Computed values

Formula	Symmetry	Theory	Result
ScNiC2	P4/nmm	r2SCAN	Ni quadrupolar coupling constant CQ (absolute value) 3.61 MHz; highest NQR transition frequency for Ni 1.80 MHz
Sr3AcV2O8	C2	r2SCAN+U	m*h (∥ [10−1]) 1.4 m_e; m*h (∥ [101]) 1.8 m_e
CsNaMoO4·2H2O	P2_12_12_1	r2SCAN	H 1s PDOS per atom integrated over occupied states 0.4; VBM-referenced center of mass of the occupied H 1s partial DOS -6.01 eV
Cs3PaTe8	I-42m	r2SCAN+rVV10	atomic volume 44.0 A^3/atom
MnCrTiO6	P42nm	r2SCAN+U	mean local plus induced spin moment per Mn atom 3 μ_B; mean local plus induced spin moment per Cr atom 2 μ_B
BaCeAlS4	P21/m	r2SCAN+rVV10 shifted to the HSE06 gap	direct optical absorption onset E_onset at 1 μm⁻¹ 2.89 eV; calculated absorption edge offset above Eg 0.28 eV; direct optical absorption onset E_onset at 10 μm⁻¹ 4.87 eV; coefficient of direct absorption for 589 nm light 0.00 per μm; photovoltaic efficiency limit of a 0.5 μm film from direct optical transitions 3.1 %
ScHfSnC	P-3m1	r2SCAN	ρλ along the worst axis 61.9 ×10⁻¹⁶ Ω m²
SrCa2MoN4	Pbca	r2SCAN shifted to the HSE06 gap	a-axis refractive index at 589 nm 2.44; index of refraction along b at a wavelength of 589 nm 2.46; real part of the refractive index for E ∥ c at 589 nm 2.47